Computed values

Task: estimate the HSE06 result for ordered Hf0.5Zr0.5Pd2 (Cmmm).
Answer: calculated bandgap energy 0.00 eV

Task: estimate the HSE06 result for HfRhSi2 (Pmn21) (on the lattice of HfNiSi2).
Answer: calculated bandgap energy 0.00 eV

Task: estimate the HSE06 result for BGaNP (Pmc21).
Answer: calculated bandgap energy 1.38 eV

Q: What does HSE06 give for Sc4CuAgGa6 (Fmm2)?
A: The calculated bandgap energy is 0.00 eV.

Task: estimate the TASK result for As7P5Ru3 (P1) (+3% axial strain in the [010] direction).
Answer: calculated bandgap energy 1.00 eV

Q: What does HSE06 give for CaGaSiZn2 (I-4m2)?
A: The calculated bandgap energy is 0.00 eV.

Task: estimate the HSE06 result for Al2Te3 (Cc) (P = 1.5 GPa).
Answer: calculated bandgap energy 2.10 eV
Measurements on Al2Te3 (hexagonal, P63mc) at ambient pressure find a band gap of 2.3 eV.

Task: estimate the r2SCAN+SOC result for BaCdSn2Te4 (P2/m).
Answer: calculated bandgap energy 0.00 eV